vdW-DF gives PdPt₄Fe₅ (space group P2/m) a net magnetic moment of 1.61 μB per atom.
r²SCAN+rVV10 gives LiTa3O8 (space group P21/c) a theoretical band gap of 4.18 eV.
DFT-PBEsol gives ZnRhZrMg (space group F-43m) an elastic constant C44 of 60.70 GPa, a Poisson's ratio (Hill average) of 0.346, a longitudinal speed of sound in a polycrystal of 5.067 km/s, a transverse speed of sound in a polycrystal of 2.457 km/s and an elastic Debye temperature of 322.7 K.
r²SCAN+rVV10 gives the (1 0 0) surface of AuBa₂ (space group I4/mcm) (7.8 Å thick film) a theoretical band gap of 0.00 eV.